First-principles data

With r²SCAN+rVV10 with HSE06 band edges, we obtain for In2O3(100) [Ia-3] on SiO2(01-11) [P3_221] a valence offset (film less substrate) of 2.57 eV and a conduction offset (film less substrate) of -2.69 eV.
With r²SCAN+rVV10 with HSE06 band edges, we obtain for NaCl(100) [Fm-3m] on Te(10-10) [P3_121] a valence offset (film less substrate) of -2.91 eV and a conduction offset (film less substrate) of 3.36 eV.
Calculations on CdS(100) [F-43m] on PtGeSe(010) [Pca2_1] with r²SCAN+rVV10 with HSE06 band edges yield a valence offset (film less substrate) of -0.923 eV and a conduction offset (film less substrate) of 0.289 eV.
With r²SCAN+rVV10 with HSE06 band edges, we obtain for SrCl2(111) [Fm-3m] on SiO2(100) [P4_32_12] a valence offset (film less substrate) of 1.62 eV and a conduction offset (film less substrate) of 0.675 eV.
With r²SCAN+rVV10 with HSE06 band edges, we obtain for P63mc AlN(11-20) on Pbcn BiVO4(010) a valence offset (film less substrate) of 0.266 eV and a conduction offset (film less substrate) of 2.36 eV.
Calculations on BeO(0001)A [P6_3mc] on NaRhO2(0001) [R-3m] with r²SCAN+rVV10 with HSE06 band edges yield a valence offset (film less substrate) of -3.49 eV and a conduction offset (film less substrate) of 2.86 eV.
Calculations on YTaO4(001) [P2/c] on ScAl3N4(010) [Cm] [wurtzite (11-20)] with r²SCAN+rVV10 with HSE06 band edges yield a valence offset (film less substrate) of -0.835 eV and a conduction offset (film less substrate) of -0.243 eV.
With r²SCAN+rVV10 with HSE06 band edges, we obtain for CsF(110) [Fm-3m] on LaSb5O12(10-14) [R-3m] a valence offset (film less substrate) of -1.32 eV and a conduction offset (film less substrate) of 1.32 eV.
With r²SCAN+rVV10 with HSE06 band edges, we obtain for BaSnO3(110) [Pm-3m] on SrZrO3(110) [Pm-3m], coincidence cell 2 a valence offset (film less substrate) of -0.385 eV and a conduction offset (film less substrate) of -2.65 eV.
With r²SCAN+rVV10 with HSE06 band edges, we obtain for NaCl(100) [Fm-3m] on PrSF(001) [P4/nmm] (remark: 4f levels left out) a valence offset (film less substrate) of -2.07 eV and a conduction offset (film less substrate) of 2.54 eV.
Calculations on NdGaO3(100) [Pnma] on GdAlO3(001) [Pnma] with r²SCAN+rVV10 with HSE06 band edges (remark: 4f levels left out) yield a valence offset (film less substrate) of -0.113 eV and a conduction offset (film less substrate) of -1.27 eV.
With r²SCAN+rVV10 with HSE06 band edges, we obtain for WSe2(0001) [P6_3/mmc] on Ga2O3(0001) [R-3c] a valence offset (film less substrate) of 2.14 eV and a conduction offset (film less substrate) of -1.08 eV.
With r²SCAN+rVV10 with HSE06 band edges, we obtain for Fm-3m NaBr(100) on Fm-3m CaSe(100) a valence offset (film less substrate) of -2.24 eV and a conduction offset (film less substrate) of 0.252 eV.
With r²SCAN+rVV10 with HSE06 band edges, we obtain for AgCl(100) [Fm-3m] on AgBr(100) [Fm-3m], coincidence cell 2 a valence offset (film less substrate) of -0.108 eV and a conduction offset (film less substrate) of 0.307 eV.
With r²SCAN+rVV10 with HSE06 band edges, we obtain for SrTa2O6(001) [Pnma] on CdTe(110) [F-43m] a valence offset (film less substrate) of -2.79 eV and a conduction offset (film less substrate) of 0.725 eV.
Calculations on BaZrO3(100) [Pm-3m] on Mg2NF(001) [I4_1/amd] with r²SCAN+rVV10 with HSE06 band edges yield a valence offset (film less substrate) of -0.946 eV and a conduction offset (film less substrate) of 0.0605 eV.